First-principles data

We ran ωB97X-D3(BJ) on the product complex of the gas-phase protolysis RhClI2 + HI → RhI3 + HCl (singlet) and found that its separation of the hydrogen and chlorine atoms between which the reaction forms a bond is 1.29 Å and its MBO of the H–Cl bond that forms in the reaction is 0.91.
We ran ωB97X-D3(BJ) on the first-order saddle point on the gas-phase protolysis pathway from W(OH)2Cl3 + H2O to W(OH)3Cl2 + HCl (doublet path) and found that its H-Cl distance (forming bond) is 1.39 Å and its Mayer bond order between the bond-forming H and Cl atoms is 0.72.
When the reactant complex of the gas-phase protolysis Co(tmeda)Cl2 + CH3CH(CH3)OH → Co(CH3CH(CH3)O)(tmeda)Cl + HCl (quartet; tmeda: tetramethylethylenediamine) is calculated with ωB97X-D3(BJ), the separation of the hydrogen and chlorine atoms between which the reaction forms a bond is 2.31 Å and the MBO of the H–Cl bond that forms in the reaction is 0.08.